First-principles data

We ran DFT (PBEsol) on ReSTe [F-43m] and found that its formation enthalpy is -0.42 eV/atom.